compound	symmetry	case	functional	remark	result
D023 ZrAl₃(100) slab	-	10.0 Å film	GGA-PBE	-	surface energy 1.69 J m-2
ordered Hf₀.₅Ti₀.₅Si₂	Amm2, no. 38	-	AM05	doubtful: it includes the strain energy of another functional's geometry	enthalpy of formation -0.68 eV/atom
RbAuS(100) slab	Cmcm, no. 63	9.9 Å film	GGA-PBEsol	-	valence band maximum below the vacuum level 4.14 eV
TiSnS₃Se	P3m1, no. 156	Vac_S[0] (site 2 of 3), 24-atom cell	PBE+D3(BJ)	doubtful: the moment doesn't fit the electron count, so bands are partly filled on this k-mesh	net spin magnetisation per cell 1.875 μ_B; largest local spin magnetic moment μ_spin 0.412 μ_B
InGa₂As₂Sb	Cm, no. 8	Si_Ga, under -1% of biaxial strain in the (001) plane (on the ordered crystal's own axes), 1 in 10	GGA-PBEsol	doubtful	energy of substitution 0.94 eV
GaS	R3m	sheet, 1 layer	PBE+D3(BJ)	-	CBM depth below vacuum 3.77 eV
SnSi₅(112̄0) slab	P3m1, no. 156	5.9 Å film, hydrogen-capped	GGA-PBE	-	calculated energy band gap 1.47 eV
Co₂PtSi₆(101̄0) slab	P3̄m1, no. 164	13.2 Å film	r²SCAN	-	workfunction 4.98 eV
NiAl₂O₄	Fddd, no. 70	Vac_Ni[0], 28-atom cell	GGA-PBE	-	near-Fermi-level density of states (DOS, window half-width ≈ 0.4 eV) 0.278 states/eV per atom; spin polarisation of the electronic states near the Fermi level -79.15 %; net spin magnetisation per cell 7.986 μ_B; largest local spin magnetic moment μ_spin 1.845 μ_B
Al₃SbP₂	Cc, no. 9	Vac_P[0] (site 2 of 2), 36-atom cell, from the pure elements	r²SCAN	-	formation energy E_f 4.43 eV
CuMgZnGaS₄	I4̄, no. 82	-	SevenNet-0 (machine-learned potential)	-	enthalpy of formation -0.84 eV/atom
Pt₃Au₂Ag	Amm2, no. 38	-	GGA-PBEsol	without LO-TO splitting	maximum zone-center phonon frequency (no LO-TO splitting) 183 cm^-1
NbTe₄(110) slab	P4/mcc, no. 124	14.0 Å film	GGA-PBE	-	workfunction 4.01 eV
LiAl	R3̄m, no. 166	Mg_Li, under +2% of biaxial strain in the (111) plane, 6.25% Mg	GGA-PBE	-	near-Fermi-level density of states (DOS, window half-width ≈ 0.4 eV) 0.210 states/eV per atom
Cd₃HgZn₂Te₆	P1, no. 1	-	Stillinger-Weber (force field)	-	G_VRH 19.16 GPa; polycrystalline Young's modulus (Hill) 50.45 GPa; frequency of the highest optical mode at Γ in the computed cell 260.2 cm^-1; enthalpy of mixing ΔH_mix from the Cc end members Cd₂ZnTe₃ and Hg₂ZnTe₃ -0.052 meV atom⁻¹; VRH Poisson's ratio 0.317; polycrystalline longitudinal elastic wave velocity vl 3.392 km s⁻¹
ordered InGa₀.₅Al₀.₅O₃	R3, no. 146	In_Al[0], 40-atom cell, from the pure elements	r²SCAN	doubtful: it includes the strain energy of another functional's geometry	formation energy E_f 4.37 eV
CsRbLiInCl6	R3m	-	r2SCAN+D3(BJ)	doubtful: it includes the strain energy of another functional's geometry	enthalpy of mixing ΔH_mix from the R3̄m end members Cs₂LiInCl₆ and Rb₂LiInCl₆ 1.604 meV atom⁻¹
NaLaOSe	R3m, no. 160	Vac_Na[0], 28-atom cell, from the pure elements	r²SCAN	-	formation energy E_f 2.66 eV
Y₃C₂I	P3̄m1, no. 164	-	r²SCAN	-	cell parameter a 3.740 Å; c lattice constant 10.40 Å
TaVC	P-3m1	Zr substituting for V, 1 in 8	LAK	-	near-Fermi-level density of states (DOS, window half-width ≈ 0.4 eV) 0.391 states/eV per atom
W3GeSi5	Fmm2	(100) surface, 6.8 Å film	GGA-PBE	doubtful: it includes the strain energy of another functional's geometry	surface energy 2.15 J m-2
YInGa₂N₄	I4̄, no. 82	Hf_Y, 1 in 4	r²SCAN	-	cell parameter a 4.865 Å; c lattice constant 9.381 Å; average distance from the impurity site to the 4 nearest atoms 2.078 Å; per-atom volume change ΔV/V0 -0.218 %
ZnP2O6	C2/c	(001) surface, 9.5 Å film	vdW-DF-cx	-	valence band maximum below the vacuum level 7.33 eV
ordered Hf₀.₅Zr₀.₅S₂	P2/m, no. 10	Bi_Hf, 1 in 4	vdW-DF-cx	-	calculated largest spacing between adjacent energy levels near the Fermi level 1.006 eV; calculated HOMO-LUMO gap 0.000 eV